Crystal  Space group  System  Functional  Result
HgZnSe2  Cm, monoclinic  electrons  HSE06+SOC  Seebeck coefficient at 900 K (doping 1e+18 per cm³) -325 μV/K; Seebeck coefficient at 900 K (doping 1e+19 per cm³) -153 μV/K
CdCrO4  Cmcm  electrons  r2SCAN+SOC  Seebeck coefficient at 900 K (doping 1e+18 per cm³) -816 μV/K; Seebeck coefficient at 900 K (doping 1e+19 per cm³) -617 μV/K; Seebeck coefficient at 900 K (doping 1e+20 per cm³) -419 μV/K; Seebeck coefficient at 900 K (doping 1e+21 per cm³) -227 μV/K
TlNdS2  R-3m, rhombohedral  electrons  r2SCAN+SOC  Seebeck coefficient at 900 K (doping 1e+18 per cm³) -769 μV/K; Seebeck coefficient at 900 K (doping 1e+19 per cm³) -570 μV/K; Seebeck coefficient at 900 K (doping 1e+20 per cm³) -373 μV/K; Seebeck coefficient at 900 K (doping 1e+21 per cm³) -181 μV/K
NaSH  P21/m  holes  r2SCAN+SOC  Seebeck coefficient at 900 K (doping 1e+18 per cm³) 823 μV/K; Seebeck coefficient at 900 K (doping 1e+19 per cm³) 625 μV/K; Seebeck coefficient at 900 K (doping 1e+20 per cm³) 427 μV/K; Seebeck coefficient at 900 K (doping 1e+21 per cm³) 232 μV/K